Simulation summary

formula	symmetry	system	functional	theoretical band gap [eV]
Mg3ZnCd2S3Se3	Cm	uniaxial strain ∥ [010]: +3%	HSE06@PBE	2.53